Relaxed structures from a DFT study of these cases:
- bis(ethylcyclopentadienyl)ruthenium adsorbed on a full inhibitor layer of butylphosphonic acid (bound by BuPO3H2 → PC4H10O3* + H*; 2.8 per nm²) on wurtzite CoO(0001) with 5.7 bridging OH per nm² (a model of cobalt's native oxide)
- the reaction [C4H9O3P]H* + Ru(EtCp)2 → [C4H9O3P]Ru(EtCp)* + EtCpH (Ru(EtCp)2 = bis(ethylcyclopentadienyl)ruthenium) at a full inhibitor layer of butylphosphonic acid (bound by BuPO3H2 → PC4H10O3* + H*; 2.8 per nm²) on wurtzite CoO(0001) with 5.7 bridging OH per nm² (a model of cobalt's native oxide)
- the reaction O-H* + Ru(EtCp)2 → O-Ru(EtCp)* + EtCpH (Ru(EtCp)2 = bis(ethylcyclopentadienyl)ruthenium) at a full inhibitor layer of butylphosphonic acid (bound by BuPO3H2 → PC4H10O3* + H*; 2.8 per nm²) on wurtzite CoO(0001) with 5.7 bridging OH per nm² (a model of cobalt's native oxide)
- bis(ethylcyclopentadienyl)ruthenium adsorbed on a full inhibitor layer of butylphosphonic acid (bound by BuPO3H2 → PC4H10O3* + H*; 2.8 per nm²), less one molecule per cell, on wurtzite CoO(0001) with 5.7 bridging OH per nm² (a model of cobalt's native oxide)
- the reaction Ru(EtCp)2 → C14H17Ru* + H* (by C-H scission, and then H2O leaves to the gas; Ru(EtCp)2 = bis(ethylcyclopentadienyl)ruthenium) at a full inhibitor layer of butylphosphonic acid (bound by BuPO3H2 → PC4H10O3* + H*; 2.8 per nm²), less one molecule per cell, on wurtzite CoO(0001) with 5.7 bridging OH per nm² (a model of cobalt's native oxide)
- the reaction O-H* + Ru(EtCp)2 → O-Ru(EtCp)* + EtCpH (Ru(EtCp)2 = bis(ethylcyclopentadienyl)ruthenium) at a full inhibitor layer of butylphosphonic acid (bound by BuPO3H2 → PC4H10O3* + H*; 2.8 per nm²), less one molecule per cell, on wurtzite CoO(0001) with 5.7 bridging OH per nm² (a model of cobalt's native oxide)
- the reaction [C4H9O3P]* + Ru(EtCp)2 → EtCp* + [C4H9O3P]Ru(EtCp)* (Ru(EtCp)2 = bis(ethylcyclopentadienyl)ruthenium) at a full inhibitor layer of butylphosphonic acid (bound by BuPO3H2 → PC4H10O3* + H*; 2.8 per nm²), less one molecule per cell, on wurtzite CoO(0001) with 5.7 bridging OH per nm² (a model of cobalt's native oxide)

They can include metastable forms and reference structures, such as a clean host or a free molecule. Learned potentials proposed many of the starting structures, and made any amorphous part.

A slab (C16Co48H60O68P4), relaxed in r2SCAN+rVV10 with the first 40 atoms held:
196
Lattice="12.7368 0 0 -6.3684 11.0304 0 0 0 30" pbc="T T F"
H 1.754 0.906 6
H 8.122 0.905 6.001
H 0.161 3.662 6
H 6.529 3.664 6.001
H -1.429 6.42 6.001
H 4.937 6.42 6
H -3.023 9.176 6.001
H 3.343 9.177 6.001
O 1.616 0.841 6.953
O 7.983 0.842 6.953
O 4.662 0.851 7.036
O 11.029 0.853 7.035
O 0.023 3.599 6.952
O 3.07 3.609 7.035
O 6.391 3.6 6.953
O 9.437 3.61 7.036
O -1.568 6.356 6.953
O 1.477 6.366 7.035
O 4.799 6.357 6.953
O 7.845 6.368 7.035
O -3.161 9.113 6.953
O -0.115 9.124 7.035
O 3.206 9.114 6.953
O 6.253 9.125 7.036
Co -0.131 1.685 7.573
Co 6.237 1.686 7.574
Co -1.722 4.443 7.574
Co 4.645 4.444 7.575
Co -3.314 7.199 7.574
Co 3.053 7.201 7.575
Co -4.906 9.958 7.574
Co 1.461 9.959 7.574
Co 3.227 1.888 7.74
Co 9.595 1.89 7.74
Co 1.635 4.645 7.739
Co 8.002 4.647 7.74
Co 0.044 7.403 7.741
Co 6.411 7.405 7.74
Co -1.549 10.16 7.74
Co 4.818 10.162 7.739
O -0.026 1.856 9.528
O 6.356 1.85 9.526
O -1.651 4.608 9.535
O -3.214 7.349 9.526
O 3.12 7.337 9.543
O -4.795 10.12 9.531
O 4.706 4.593 9.553
O 1.539 10.108 9.551
O 3.125 1.841 9.681
O 9.48 1.85 9.667
O 1.511 4.556 9.67
O 7.908 4.56 9.679
O -0.049 7.333 9.678
O 6.27 7.324 9.664
O -1.588 10.054 9.683
O 4.726 10.085 9.671
Co 1.511 0.908 10.25
Co 4.765 0.914 10.176
Co 11.111 0.946 10.204
Co 6.279 3.666 10.248
Co 7.92 6.439 10.209
Co -3.238 9.167 10.217
Co 3.101 9.159 10.228
Co 6.36 9.185 10.238
Co 7.901 0.9 10.271
Co -0.113 3.674 10.301
Co 3.117 3.7 10.323
Co 9.543 3.695 10.339
Co -1.652 6.414 10.289
Co 1.54 6.404 10.309
Co 4.671 6.407 10.279
Co 0.01 9.149 10.372
O 4.743 0.893 12.117
O 11.064 0.938 12.133
O 7.854 6.46 12.138
O 1.557 0.865 12.224
O 7.965 0.894 12.229
O -0.146 3.642 12.222
O 6.248 3.626 12.215
O -1.654 6.446 12.22
O 1.515 6.357 12.224
O 3.2 9.148 12.198
O -3.186 9.17 12.182
O 6.382 9.175 12.182
O 3.055 3.697 12.285
O 9.507 3.717 12.275
O 4.721 6.408 12.261
O 0.045 9.124 12.341
Co 4.775 10.125 12.721
Co -0.044 1.831 12.763
Co 3.155 1.824 12.764
Co 6.338 1.794 12.792
Co 7.834 4.615 12.837
Co -3.25 7.323 12.764
Co 3.088 7.294 12.81
Co -1.576 10.093 12.75
Co 4.675 4.571 12.875
Co 6.318 7.358 12.903
Co -4.775 10.064 12.852
Co 1.648 10.096 12.862
Co 9.562 1.869 12.984
Co -1.713 4.641 13.133
Co 1.439 4.56 13.096
Co -0.029 7.264 13.151
O -0.127 5.441 14.114
O 8.141 2.893 14.338
O 2.297 7.547 14.587
O 5.324 10.37 14.618
O 3.579 1.729 14.729
O 7.53 5.472 14.669
O 6.114 1.375 14.789
O -0.19 1.733 14.754
H 8.818 3.403 14.845
O -3.386 7.235 14.797
O 6.124 7.92 14.834
O -4.41 9.793 14.844
O -1.808 10.438 14.767
O 10.071 1.224 14.888
H 7.478 2.512 14.94
O 5.035 4.627 14.87
H 5.882 8.88 14.902
H -3.458 10.044 14.939
O 1.75 10.591 14.884
H 7.337 0.153 15.006
H 8.909 0.197 14.957
H 2.516 3.03 15.044
O 1.724 3.603 14.953
O 9.926 4.771 15.007
H 5.992 4.864 14.956
O -0.804 7.955 14.998
H -4.394 8.828 15.016
H 0.966 2.988 15.081
H -0.147 5.452 15.073
H -1.72 7.591 15.063
H -0.952 8.92 15.056
P 11.491 0.732 15.241
P 4.729 0.873 15.247
P 8.878 5.849 15.306
H 4.576 5.356 15.372
H 5.433 7.445 15.375
P 2.801 7.38 16.014
H 2.332 9.462 16.115
O 4.168 6.75 16.152
H 1.537 5.451 16.433
O 2.82 8.826 16.686
C 1.615 6.414 16.949
H 0.647 6.92 16.864
C 11.628 0.586 17.022
C 4.716 0.855 17.04
H 7.064 4.453 17.067
C 8.592 5.969 17.078
H -0.349 10.161 17.137
H -0.057 0.367 17.235
H 7.922 6.822 17.232
H 3.775 0.387 17.348
H -1.109 2.731 17.325
H 4.678 10.741 17.328
H 6.834 0.663 17.394
H 4.689 1.893 17.385
H 8.66 3.855 17.502
C 5.916 0.108 17.624
H 10.084 1.958 17.605
C 7.966 4.693 17.642
H -3.196 6.197 17.574
C 11.162 1.839 17.761
H 2.977 5.686 18.445
C 2.007 6.192 18.407
H 0.821 4.415 18.628
H 2.143 7.156 18.911
H 5.952 3.391 19.074
C 7.593 4.8 19.114
H 0.004 5.885 19.122
C -0.546 10.926 19.13
C 0.969 5.365 19.157
H 0.789 9.22 19.196
C 11.459 1.786 19.255
H 6.939 5.667 19.256
H -0.192 1.762 19.405
H 7.51 2.655 19.442
H -1.453 10.355 19.356
H 1.591 10.76 19.468
H 5.71 0.864 19.628
C 6.892 3.543 19.61
H -1.525 3.914 19.596
H 11.073 0.848 19.667
H 8.493 4.99 19.708
C 0.676 10.197 19.672
H 9.768 2.958 19.925
C 10.857 2.965 20.006
C 1.361 5.098 20.603
H 6.665 3.594 20.676
H 2.307 4.553 20.655
H 0.609 10.044 20.751
H -1.627 2.942 21.068
H 0.605 4.507 21.123
H 1.49 6.034 21.151

A slab (C16Co48H60O68P4), relaxed in r2SCAN+rVV10 with the first 40 atoms held:
196
Lattice="12.7368 0 0 -6.3684 11.0304 0 0 0 30" pbc="T T F"
H 1.754 0.906 6
H 8.122 0.905 6.001
H 0.161 3.662 6
H 6.529 3.664 6.001
H -1.429 6.42 6.001
H 4.937 6.42 6
H -3.023 9.176 6.001
H 3.343 9.177 6.001
O 1.616 0.841 6.953
O 7.983 0.842 6.953
O 4.662 0.851 7.036
O 11.029 0.853 7.035
O 0.023 3.599 6.952
O 3.07 3.609 7.035
O 6.391 3.6 6.953
O 9.437 3.61 7.036
O -1.568 6.356 6.953
O 1.477 6.366 7.035
O 4.799 6.357 6.953
O 7.845 6.368 7.035
O -3.161 9.113 6.953
O -0.115 9.124 7.035
O 3.206 9.114 6.953
O 6.253 9.125 7.036
Co -0.131 1.685 7.573
Co 6.237 1.686 7.574
Co -1.722 4.443 7.574
Co 4.645 4.444 7.575
Co -3.314 7.199 7.574
Co 3.053 7.201 7.575
Co -4.906 9.958 7.574
Co 1.461 9.959 7.574
Co 3.227 1.888 7.74
Co 9.595 1.89 7.74
Co 1.635 4.645 7.739
Co 8.002 4.647 7.74
Co 0.044 7.403 7.741
Co 6.411 7.405 7.74
Co -1.549 10.16 7.74
Co 4.818 10.162 7.739
O -0.027 1.856 9.528
O 6.352 1.851 9.526
O -1.649 4.611 9.534
O -3.213 7.349 9.526
O 3.119 7.337 9.543
O -4.795 10.118 9.532
O 4.702 4.595 9.554
O 1.535 10.107 9.551
O 3.125 1.839 9.681
O 9.479 1.853 9.667
O 1.508 4.552 9.669
O 7.907 4.564 9.679
O -0.046 7.336 9.678
O 6.268 7.325 9.665
O -1.584 10.054 9.684
O 4.725 10.085 9.671
Co 1.51 0.907 10.248
Co 4.763 0.912 10.179
Co 11.109 0.946 10.204
Co 6.277 3.669 10.243
Co 7.92 6.442 10.211
Co -3.234 9.167 10.217
Co 3.099 9.161 10.226
Co 6.358 9.185 10.238
Co 7.899 0.9 10.266
Co -0.116 3.673 10.304
Co 3.115 3.699 10.322
Co 9.543 3.7 10.336
Co -1.648 6.417 10.292
Co 1.54 6.4 10.306
Co 4.669 6.41 10.282
Co 0.01 9.15 10.381
O 4.734 0.887 12.12
O 11.058 0.94 12.133
O 7.851 6.462 12.14
O 1.554 0.864 12.224
O 7.965 0.899 12.223
O -0.153 3.638 12.227
O 6.247 3.63 12.21
O 1.514 6.347 12.221
O -1.645 6.453 12.221
O -3.177 9.171 12.182
O 3.198 9.15 12.195
O 6.381 9.179 12.183
O 3.055 3.692 12.286
O 9.506 3.728 12.271
O 4.719 6.414 12.265
O 0.048 9.119 12.351
Co 4.772 10.127 12.723
Co -0.049 1.826 12.765
Co 3.15 1.822 12.771
Co 6.333 1.795 12.775
Co 7.831 4.619 12.841
Co -3.246 7.322 12.757
Co 3.081 7.295 12.803
Co -4.77 10.064 12.844
Co -1.57 10.091 12.767
Co 4.673 4.574 12.869
Co 6.318 7.364 12.905
Co 1.648 10.1 12.863
Co 9.558 1.88 12.976
Co -1.718 4.65 13.135
Co 1.435 4.552 13.094
Co -0.017 7.262 13.174
O -0.13 5.44 14.118
O 8.14 2.901 14.332
O 2.254 7.58 14.565
O 5.308 10.37 14.626
O 3.562 1.719 14.74
O 7.521 5.472 14.675
O 6.102 1.4 14.77
O -0.187 1.726 14.758
H 8.813 3.407 14.848
O -3.394 7.236 14.786
O 6.116 7.924 14.835
O -4.406 9.794 14.839
O -1.793 10.442 14.785
H 8.912 0.223 14.95
O 10.069 1.238 14.879
H 7.463 2.526 14.923
O 5.018 4.634 14.867
H 5.883 8.885 14.903
H -3.459 10.056 14.942
O 1.75 10.616 14.879
H 7.338 0.178 15
H 2.509 3.026 15.045
O 1.717 3.599 14.951
O 9.919 4.775 15.016
H 5.974 4.871 14.961
O -0.821 7.953 15.01
H -4.38 8.83 15.01
H 0.959 2.983 15.08
H -0.152 5.437 15.078
H -1.74 7.595 15.064
H -0.96 8.919 15.078
P 11.483 0.736 15.242
P 4.731 0.884 15.251
P 8.869 5.854 15.308
H 4.553 5.367 15.357
H 5.412 7.456 15.364
P 2.758 7.396 15.992
O 4.127 6.768 16.119
H 2.308 9.483 16.099
H 1.528 5.447 16.399
O 2.771 8.835 16.679
H 0.601 6.899 16.812
C 1.577 6.413 16.915
C 11.599 0.599 17.026
C 4.755 0.888 17.046
H 7.003 4.547 17.091
C 8.585 6.007 17.077
H -0.098 10.37 17.113
H 7.947 6.887 17.214
H -0.085 0.405 17.259
H -1.188 2.746 17.32
H 4.662 10.744 17.329
H 3.882 0.321 17.385
H 6.884 0.966 17.355
H 4.621 1.922 17.381
C 6.052 0.296 17.605
H 10.015 1.943 17.568
H 8.57 3.903 17.565
H -3.197 6.21 17.572
C 11.091 1.846 17.75
C 7.907 4.771 17.669
H 2.94 5.742 18.44
C 1.945 6.195 18.38
H 0.85 4.355 18.541
H 2.012 7.159 18.898
H -0.056 5.771 19.037
C 6.024 0.073 19.111
H 5.824 3.601 19.104
C 7.519 4.945 19.132
C 0.933 5.301 19.089
H 1.348 9.744 19.125
C 11.354 1.805 19.25
H 6.904 5.845 19.232
H -1.106 10.354 19.35
H 8.142 0.389 19.45
H -0.3 1.798 19.426
H 5.716 0.996 19.612
H 7.34 2.823 19.556
H -1.667 3.93 19.572
C 1.015 10.653 19.633
H 10.972 0.863 19.658
C 6.754 3.74 19.662
H 8.419 5.115 19.733
H 9.629 2.958 19.864
C 10.715 2.979 19.977
C 1.301 5.028 20.541
H 2.276 4.54 20.609
H 6.497 3.851 20.717
H 0.992 10.456 20.706
H 10.937 2.965 21.046
H 0.568 4.381 21.026
H 1.358 5.957 21.112

A slab (C30Co48H78O68P4Ru), relaxed in r2SCAN+rVV10 with the first 40 atoms held:
229
Lattice="12.7368 0 0 -6.3684 11.0304 0 0 0 32.5" pbc="T T F"
H 1.754 0.906 6.001
H 8.122 0.905 6.001
H 0.161 3.662 6
H 6.529 3.664 6.001
H -1.429 6.42 6.001
H 4.937 6.42 6.001
H -3.023 9.176 6.001
H 3.343 9.177 6.001
O 1.616 0.841 6.953
O 7.983 0.842 6.953
O 4.662 0.851 7.036
O 11.029 0.853 7.035
O 0.023 3.599 6.952
O 3.07 3.609 7.035
O 6.391 3.6 6.953
O 9.437 3.61 7.036
O -1.568 6.356 6.953
O 1.477 6.366 7.036
O 4.799 6.357 6.953
O 7.845 6.368 7.035
O -3.161 9.113 6.953
O -0.115 9.124 7.035
O 3.206 9.114 6.953
O 6.253 9.125 7.036
Co -0.131 1.685 7.573
Co 6.237 1.686 7.574
Co -1.722 4.443 7.574
Co 4.645 4.444 7.574
Co -3.314 7.199 7.574
Co 3.053 7.201 7.574
Co -4.906 9.958 7.574
Co 1.461 9.959 7.574
Co 3.227 1.888 7.74
Co 9.595 1.89 7.74
Co 1.635 4.645 7.739
Co 8.002 4.647 7.74
Co 0.044 7.403 7.741
Co 6.411 7.405 7.739
Co -1.549 10.16 7.74
Co 4.818 10.162 7.739
O 6.324 1.821 9.523
O -0.052 1.862 9.545
O -1.592 4.6 9.527
O 3.164 7.324 9.53
O -3.188 7.41 9.515
O -4.774 10.167 9.533
O 4.675 4.573 9.552
O 1.538 10.046 9.555
O 9.453 1.806 9.661
O 3.117 1.867 9.7
O 1.514 4.537 9.687
O 7.876 4.587 9.663
O -0.023 7.329 9.681
O 6.284 7.362 9.653
O -1.585 10.072 9.692
O 4.707 10.075 9.668
Co 7.859 0.846 10.219
Co 4.728 0.917 10.241
Co 11.106 0.922 10.214
Co 6.253 3.646 10.206
Co 9.539 3.694 10.177
Co -1.654 6.424 10.22
Co 7.943 6.488 10.151
Co 6.378 9.23 10.226
Co 1.498 0.943 10.3
Co 1.586 6.394 10.281
Co 4.714 6.392 10.268
Co 3.114 9.125 10.257
Co -3.238 9.216 10.276
Co -0.082 3.654 10.367
Co 3.109 3.709 10.419
Co -0.012 9.147 10.386
O 11.002 0.896 12.147
O 9.519 3.709 12.108
O 7.944 6.52 12.075
O 7.888 0.752 12.184
O 4.702 0.908 12.182
O 6.32 3.582 12.155
O -1.671 6.422 12.165
O 1.638 6.423 12.188
O 4.885 6.365 12.213
O 3.183 9.075 12.23
O -3.189 9.238 12.236
O 6.41 9.256 12.152
O 1.47 0.989 12.269
O -0.1 3.64 12.333
O 3.06 3.77 12.403
O -0.038 9.09 12.385
Co 7.89 4.651 12.579
Co 9.428 1.85 12.68
Co 6.359 1.759 12.804
Co 3.113 1.877 12.828
Co -3.216 7.397 12.798
Co 6.402 7.429 12.828
Co 4.771 10.074 12.766
Co 4.771 4.55 12.91
Co -1.676 4.624 12.931
Co -0.033 7.207 12.901
Co 3.259 7.241 12.851
Co 1.628 9.985 12.898
Co -1.604 10.125 12.907
Co -0.182 1.799 12.953
Co -4.787 10.195 12.955
Co 1.426 4.677 13.229
O 0.213 5.903 14.317
O 8.953 2.366 14.536
O 7.92 5.056 14.5
O 3.348 6.437 14.617
O 6.758 7.725 14.724
O 5.043 10.112 14.675
O -0.828 1.585 14.838
O 3.508 1.691 14.788
O 6.054 1.694 14.769
H 9.503 3.151 14.751
O 5.426 4.29 14.828
H -0.535 5.585 14.841
O -3.191 7.022 14.763
O -4.672 9.94 14.83
O 1.337 3.269 14.89
H 5.74 3.353 14.89
O -2.354 4.659 14.886
H 6.257 4.807 14.934
H 7.219 8.607 14.905
O -1.543 10.529 14.918
O 1.773 9.99 14.956
H 0.54 2.73 15.088
H 2.11 2.699 15.081
H -3.746 9.879 15.094
H 9.253 1.66 15.2
P 9.176 5.585 15.181
P 4.779 1.003 15.286
H 0.913 10.266 15.308
H 6.055 7.53 15.413
H 2.48 10.62 15.379
P 11.325 0.331 15.545
H -2.19 7.751 15.648
O 9.861 0.546 15.992
H 2.466 8.455 15.974
H -1.589 9.182 15.983
P 3.683 6.637 16.093
O -1.558 8.241 16.267
H 3.657 4.342 16.41
O 5.103 6.93 16.461
H 0.656 6.581 16.574
O 2.724 7.802 16.651
H -5.763 11.028 16.683
H 2.089 4.997 16.801
H 8.072 3.5 16.862
C 8.756 5.548 16.925
C 12.305 0.068 17.028
C 3.157 5.15 16.953
H 7.778 6.039 16.992
C 4.818 1.172 17.074
H -1.211 4.758 17.095
H 4.848 2.249 17.273
H -4.401 8.406 17.27
H 6.938 0.87 17.353
H 5.654 10.114 17.418
H 3.86 0.812 17.466
H 9.702 3.682 17.45
C 8.704 4.134 17.495
H -3.269 6.157 17.513
H -0.378 10.435 17.516
H -0.415 2.138 17.649
C 0.267 6.348 17.553
C 5.995 0.477 17.753
C -0.752 5.412 17.824
C -0.627 1.153 18.085
Ru -1.476 7.402 18.232
H -4.782 9.787 18.245
C -4.247 8.831 18.27
H -2.273 9.95 18.328
H 11.057 1.171 18.385
C 3.538 5.092 18.429
H 3.01 3.01 18.493
H 4.63 5.041 18.509
H 6.335 6.876 18.526
C -2.805 9.073 18.666
C 0.547 7.077 18.755
H 1.294 7.852 18.848
C 8.198 4.1 18.936
H 7.103 4.16 18.938
H 3.243 6.015 18.943
H 1.306 1.052 19.031
H 8.451 1.956 19.078
C 2.905 3.895 19.132
H 1.826 4.067 19.224
C -1.115 5.546 19.216
H 5.894 8.367 19.25
C 5.968 0.648 19.27
C 0.251 0.958 19.318
C 6.544 7.496 19.407
C 7.956 7.961 19.379
H 6.186 1.692 19.515
H 8.544 4.995 19.465
H 4.954 0.459 19.641
H 1.59 10.861 19.584
C 8.67 2.85 19.664
H -1.874 4.976 19.733
H -6.243 10.967 19.697
H 9.754 2.875 19.804
C -0.275 6.537 19.809
H 0.279 9.707 19.802
C -2.575 8.442 19.896
C 0.575 10.746 19.972
H 0.001 2.979 20.062
C -3.805 7.743 20.287
C -0.072 1.951 20.427
H 4.582 3.394 20.405
C 3.514 3.609 20.497
H 8.205 2.737 20.646
H 5.087 6.489 20.645
H -1.824 8.75 20.611
C 6.139 6.774 20.684
H 11.647 1.802 20.795
H 6.722 5.861 20.829
H 3.041 2.751 20.979
H 0.604 10.922 21.05
H 3.412 4.466 21.167
H -3.905 7.159 21.193
H 0.607 1.848 21.276
C -0.165 6.857 21.26
H 1.911 6.255 21.431
H 0.052 7.92 21.394
H 6.288 7.408 21.561
H 0.767 4.96 21.778
H -1.118 6.656 21.757
C 0.952 6.029 21.9
H 1.034 6.245 22.966

A slab (C23Co48H68O68P4Ru), relaxed in r2SCAN+rVV10 with the first 40 atoms held:
212
Lattice="12.7368 0 0 -6.3684 11.0304 0 0 0 32.5" pbc="T T F"
H 1.754 0.906 6.001
H 8.122 0.905 6.001
H 0.161 3.662 6
H 6.529 3.664 6.001
H -1.429 6.42 6.001
H 4.937 6.42 6.001
H -3.023 9.176 6.001
H 3.343 9.177 6.001
O 1.616 0.841 6.953
O 7.983 0.842 6.953
O 4.662 0.851 7.036
O 11.029 0.853 7.035
O 0.023 3.599 6.952
O 3.07 3.609 7.035
O 6.391 3.6 6.953
O 9.437 3.61 7.036
O -1.568 6.356 6.953
O 1.477 6.366 7.036
O 4.799 6.357 6.953
O 7.845 6.368 7.035
O -3.161 9.113 6.953
O -0.115 9.124 7.035
O 3.206 9.114 6.953
O 6.253 9.125 7.036
Co -0.131 1.685 7.573
Co 6.237 1.686 7.574
Co -1.722 4.443 7.574
Co 4.645 4.444 7.574
Co -3.314 7.199 7.574
Co 3.053 7.201 7.574
Co -4.906 9.958 7.574
Co 1.461 9.959 7.574
Co 3.227 1.888 7.74
Co 9.595 1.89 7.74
Co 1.635 4.645 7.739
Co 8.002 4.647 7.74
Co 0.044 7.403 7.741
Co 6.411 7.405 7.739
Co -1.549 10.16 7.74
Co 4.818 10.162 7.739
O 6.342 1.832 9.523
O -0.051 1.856 9.55
O -1.588 4.583 9.533
O 3.166 7.341 9.531
O -3.222 7.397 9.511
O -4.805 10.164 9.524
O 4.7 4.557 9.557
O 1.547 10.086 9.56
O 3.106 1.836 9.692
O 9.466 1.849 9.675
O 1.523 4.511 9.673
O 7.919 4.577 9.682
O -0.049 7.339 9.668
O 6.262 7.338 9.65
O -1.585 10.066 9.682
O 4.693 10.108 9.674
Co 4.74 0.919 10.211
Co 6.288 3.648 10.226
Co -1.676 6.414 10.195
Co 1.57 6.382 10.198
Co 7.918 6.477 10.177
Co -3.259 9.217 10.233
Co 6.354 9.214 10.197
Co 1.486 0.927 10.319
Co 7.881 0.884 10.251
Co 11.101 0.953 10.254
Co 9.569 3.708 10.289
Co 4.698 6.374 10.273
Co 3.108 9.146 10.263
Co -0.074 3.647 10.388
Co 3.121 3.679 10.391
Co -0.002 9.16 10.362
O 4.738 0.901 12.145
O -1.731 6.446 12.128
O 1.549 6.377 12.101
O 7.862 6.521 12.107
O 6.325 9.187 12.115
O 7.932 0.848 12.221
O 10.995 0.974 12.193
O 6.373 3.579 12.19
O 9.595 3.8 12.245
O 4.804 6.317 12.236
O 3.16 9.075 12.249
O -3.227 9.267 12.168
O 1.458 0.915 12.29
O -0.054 3.642 12.337
O 3.098 3.697 12.36
O 0.029 9.102 12.361
Co 7.916 4.673 12.646
Co -3.273 7.433 12.728
Co 4.724 10.117 12.728
Co 3.115 1.795 12.808
Co 9.453 1.939 12.797
Co -0.07 7.211 12.795
Co 3.161 7.203 12.756
Co -1.601 10.086 12.816
Co 6.342 1.759 12.855
Co 4.777 4.482 12.89
Co 6.304 7.401 12.861
Co 1.64 10.06 12.906
Co -0.134 1.826 12.99
Co -4.889 10.105 12.977
Co -1.59 4.693 13.08
Co 1.52 4.665 13.234
O -0.095 5.686 14.096
O 5.553 10.426 14.42
O 2.868 6.25 14.501
O 7.823 5.122 14.585
O 9.11 2.373 14.719
O -3.265 7.11 14.689
O 6.064 1.497 14.829
O 3.532 1.568 14.752
O 6.407 7.693 14.828
O -4.598 9.553 14.761
O -1.592 10.345 14.775
O 5.344 4.229 14.856
H 6.219 4.686 14.916
H 7.107 8.452 14.914
H -3.687 9.282 14.919
O 1.775 10.472 14.947
O -0.42 1.787 14.998
H 9.483 3.245 14.975
H 5.585 3.283 14.98
O 1.632 3.451 14.957
H 7.52 0.186 15.103
H 0.869 2.834 15.104
H 2.429 2.887 15.059
H -0.192 5.673 15.055
P 4.748 0.771 15.25
H 5.539 8.045 15.151
H 9.601 1.696 15.308
O -2.54 4.804 15.336
P 8.993 5.791 15.292
H 2.662 10.761 15.335
P 11.758 0.432 15.532
H -1.793 7.524 15.629
O 3.918 8.319 15.571
P 2.927 7.21 15.688
H 1.51 8.849 15.664
O 1.455 7.886 15.875
O 10.303 0.585 15.994
H -0.308 7.549 16.215
O -1.242 7.348 16.424
H -5.469 10.412 16.383
C 6.38 10.81 16.886
C 4.703 0.775 17.045
H 0.776 4.002 16.97
H 6.681 4.924 16.981
H 4.098 5.694 17.023
C 8.466 6.111 16.995
H 7.919 7.061 16.967
H 2.372 5.475 17.224
C 3.157 6.236 17.176
H 5.801 9.947 17.24
H 3.82 0.198 17.338
H 11.215 2.593 17.283
Ru -1.676 5.401 17.289
H -0.206 10.235 17.272
H 6.826 0.828 17.405
H 4.536 1.808 17.37
H 8.116 4.024 17.425
C 7.605 4.984 17.564
C 5.968 0.203 17.682
H 0.985 1.531 17.667
C -0.008 4.216 17.682
H -3.418 6.333 17.701
C -1.213 3.445 17.87
C 0.424 0.669 18.047
H 4.004 7.836 18.333
C 3.21 7.089 18.441
H 2.279 7.663 18.537
H -4.262 10.441 18.513
H -0.446 1.071 18.574
C -0.047 5.311 18.617
H 0.687 6.099 18.692
C -1.971 4.068 18.897
H 5.607 3.745 18.996
C 7.244 5.167 19.031
C -5.072 10.947 19.05
H 6.63 6.069 19.143
C 5.882 0.11 19.2
H 9.795 3.744 19.248
H -1.574 7.983 19.292
C -1.258 5.24 19.368
H 1.1 9.678 19.391
H 7.142 3.06 19.518
H -5.667 10.151 19.514
H -1.31 10.471 19.472
H 8.005 0.308 19.604
H 5.624 1.092 19.611
C 6.51 3.95 19.578
H 8.152 5.345 19.616
H 4.369 5.706 19.602
H 2.52 1.591 19.672
C 3.441 6.275 19.708
H 2.644 5.53 19.819
C 0.817 10.646 19.813
C 1.876 0.83 20.121
C -1.222 7.602 20.254
H -0.133 7.672 20.259
H -2.776 6.133 20.548
C -1.686 6.165 20.461
H 6.213 4.082 20.62
H 1.083 1.352 20.663
H 2.473 0.277 20.849
H 4.322 7.879 20.868
H 0.74 10.53 20.896
C 3.511 7.152 20.951
H -1.597 8.254 21.045
H 2.583 7.714 21.086
H -1.297 5.781 21.413
H 3.68 6.562 21.853
